Calculated properties

Formula; Symmetry; Theory; ε_2 at 0.5 eV excluding the intraband (Drude) term; ε_2 at 0.75 eV excluding the intraband (Drude) term; ε_2 at 1 eV excluding the intraband (Drude) term; ε_2 at 1.25 eV excluding the intraband (Drude) term; ε_2 at 1.5 eV excluding the intraband (Drude) term; ε_2 at 2 eV excluding the intraband (Drude) term
ScIrGa4Al; P4/mmm, tetragonal; r2SCAN; 42; 36; 33; 28; 25; 20